DFT results

Calculations on an individual NO molecule on an unsupported, one-atom-thick h-BN membrane perforated by removing one six-atom ring, with each of the 6 rim atoms bonded to one hydrogen atom (dissociated and chemisorbed) with r²SCAN+rVV10 (remark: bonds of the sheet break open; the molecule pulls one of the sheet's atoms from its place; one such state, which may not be the lowest) yield a closest N(molecule)···H(sheet) contact of 1.03 Å, a N-O distance between the molecule's formerly bonded atoms of 2.828 Å, a maximum displacement d<sub>max</sub> of any atom in the sheet of 1.70 Å and a M<sub>tot</sub> (spin) of 1 μB.